Calculated properties

hexagonal Mn4Sb3Te (P-6m2)
functional: r²SCAN
electric field gradient Vzz at Te: 0.77 ×10²¹ V/m²
asymmetry parameter of the electric field gradient at Te: 0.00

CuAu (Pmma)
functional: r²SCAN
electric field gradient Vzz at Cu: 0.59 ×10²¹ V/m²
asymmetry parameter of the electric field gradient at Cu: 0.04
size of the Cu NMR quadrupolar coupling CQ: 3.14 MHz
maximum copper nuclear quadrupole resonance (NQR) frequency: 1.57 MHz